Computed values

## reaction SiH3CH3* → CH3* + SiH3* on Si-terminated CoSi2(111) precovered with 3.4 acac per nm², 1.49 nm² cell, acac: acetylacetonate
harmonic transition-state theory on r2SCAN+rVV10//rev-vdW-DF2 results
remark: the same calculation in rev-vdW-DF2 missed its lab check on clean surfaces' barriers; the layer has a lower arrangement that the search missed; the surface itself rearranges; the layer rearranges into a higher form than its reference, and a lower one may exist; the barrier may be too low, as DFT didn't follow the whole path
log10(sr) at 300 °C, with sr the reactive sticking coefficient without blocking by the layer: -9.4

## decomposition of surface-bound CH₃OH to surface-bound CH₂OH and H on Mo(110) with 3.6 coadsorbed PF₃ per nm², lateral cell area: 1.12 nm²
harmonic transition-state theory on optB88-vdW//rev-vdW-DF2 results
remark: the same calculation in rev-vdW-DF2 missed its lab check on clean surfaces' barriers; any barrier to entering the layer is left out
log10(sr) at 300 °C, with sr the reactive sticking coefficient without blocking by the layer: -0.4